Simulation summary

1. OSrY [C2/m], (001) face, 7.8 Å slab: GAM vacuum work function 2.60 eV